First-principles data

compound; symmetry; method; calculated least direct gap [eV]; calculated band gap with spin-orbit coupling [eV]
Li₂NaAsS₄; I4̄2m; DFT-HSE06; 3.03; 3.03